{"compound": "Sr2AuP", "space_group": "Fm-3m", "method": "GGA-PBEsol", "CBM effective mass [mₑ]": 0.13}
{"compound": "Ga4AlSb5", "space_group": "Imm2", "method": "MN15-L", "harmonic mean of the directional hole effective masses [mₑ]": 0.131}